formula, space group, system, method, remark, isotropic part a_iso of the ¹⁸¹Ta hyperfine tensor [MHz]
monoclinic HfO2, P21/c, "Al on Hf's site next to Ta on Hf's site, charge -1, spin 1/2, about C1 symmetry, nucleus: Ta with 7 O at 2.02 to 2.23 Å, part of the defect and with the most spin", PBEsol on HSE06 geometries, "transition-metal guests' couplings missed their lab check; much of the isotropic part may be the PAW potential's error; the PAW potential made test molecules' isotropic parts too large; the orbital term is left out, and may be large; the isotropic part lacks core polarization", -255